DFT results

r²SCAN gives a Zn atom (bonded to 5 O; 3.77 Å from the defect) at an O vacancy (charge 0; the missing O was bonded to 1 Ga and 3 Zn; nearest metals Zn at 1.7 Å, Ga at 1.8 Å, Zn at 2.2 Å, Zn at 3.3 Å and Zn at 3.5 Å) in amorphous InGaZnO4 of low density (5.53 g/cm³) (remark: such values missed their lab check; a learned potential made the glass) a ⁶⁷Zn quadrupole coupling constant (C_Q) of -26.9 MHz and an electric-field-gradient (EFG) asymmetry η of 0.30.